Calculated properties

rhombohedral Bi3InTe6 (R3m)
functional: r2SCAN+rVV10
magnetization M: 0.00 Bohr magnetons per atom

tetragonal Li9Ca2MgOF13 (I4/mmm)
functional: DFT-r2SCAN
magnetization M: 0.00 Bohr magnetons per atom

Cu3SnS4 (Pmn21)
functional: r2SCAN+rVV10
magnetization M: 0.00 Bohr magnetons per atom

tetragonal CaFeIn (I4/mmm)
functional: DFT-r2SCAN
remark: the magnetic order is undecided
magnetization M: 0.88 Bohr magnetons per atom

monoclinic BiGeSe4 (C2/m)
functional: r2SCAN+rVV10
magnetization M: 0.00 Bohr magnetons per atom

orthorhombic Ca5GeP2 (Cmce)
functional: DFT-r2SCAN
magnetization M: 0.00 Bohr magnetons per atom

monoclinic Zr5O3 (P2_1)
functional: DFT-r2SCAN
magnetization M: 0.00 Bohr magnetons per atom

monoclinic V3Sb2 (P2_1/m)
functional: r2SCAN+rVV10
magnetization M: 0.00 Bohr magnetons per atom

monoclinic In2Se3 (Cm)
functional: r2SCAN+rVV10
magnetization M: 0.00 Bohr magnetons per atom

tetragonal LiCaP (P4/nmm)
functional: LAK
magnetization M: 0.00 Bohr magnetons per atom

tetragonal CaRuInGe2 (P4_2/mmc)
functional: DFT-r2SCAN
magnetization M: 0.00 Bohr magnetons per atom

orthorhombic Be2CON2 (Fmm2)
functional: r2SCAN+rVV10
magnetization M: 0.00 Bohr magnetons per atom

orthorhombic ZrSnGe (Cmcm)
functional: DFT-PBEsol
magnetization M: 0.00 Bohr magnetons per atom

tetragonal Cu5Co4Se8 (P-4m2)
functional: DFT-r2SCAN
magnetization M: 0.17 Bohr magnetons per atom

orthorhombic Be5SiC2N2 (Pmmn)
functional: DFT-r2SCAN
magnetization M: 0.00 Bohr magnetons per atom

monoclinic MgMnFeS3 (Cc)
functional: r2SCAN+rVV10
magnetization M: 0.17 Bohr magnetons per atom

orthorhombic NaMnO2
functional: r2SCAN+U
magnetization M: 0.00 Bohr magnetons per atom

rhombohedral ZnNi3S4 (R3m)
functional: r2SCAN+rVV10
remark: the magnetic order is undecided
magnetization M: 0.00 Bohr magnetons per atom

NiTeO3 (Pnma)
functional: r2SCAN+U+rVV10
magnetization M: 0.00 Bohr magnetons per atom

tetragonal HfCuAg2 (P4)
functional: DFT-r2SCAN
magnetization M: 0.01 Bohr magnetons per atom

hexagonal ScNbFe3Ge (P6_3mc)
functional: DFT-r2SCAN
remark: the magnetic order is undecided
magnetization M: 0.00 Bohr magnetons per atom

triclinic Li5NbO4 (P-1)
functional: DFT-r2SCAN
magnetization M: 0.00 Bohr magnetons per atom

tetragonal GeV2O6 (P4_2/mnm)
functional: DFT-r2SCAN
magnetization M: 0.00 Bohr magnetons per atom

monoclinic Ge5OSe4 (P2_1/c)
functional: DFT-r2SCAN
magnetization M: 0.00 Bohr magnetons per atom